one Sr atom on free-standing monolayer 1H-MoSe2 with a vacancy of one Mo and three of its Se neighbours (cut from the upper face) (where it lands from above) was studied in r²SCAN+rVV10 (remark: this method missed its lab check), where its signed height from the midplane of the layer, positive above equals 2.64 angstrom.
Within binary-encounter-Bethe (BEB) theory on G0W0 levels//ωB97X-D3(BJ), gaseous Co(O2CH) (name: (formato)cobalt) (remark: not checked against measurements) is found to have an electron-impact total ionization cross section (TICS) at 50 eV of 8.85 Å², an electron-impact total ionization cross section (TICS) at 70 eV of 9.79 Å², an electron-impact total ionization cross section (TICS) at 100 eV of 10.1 Å², an electron-impact total ionization cross section (TICS) at 200 eV of 9.03 Å², an electron-impact total ionization cross section (TICS) at 500 eV of 5.98 Å² and an electron-impact total ionization cross section (TICS) at 1000 eV of 3.84 Å².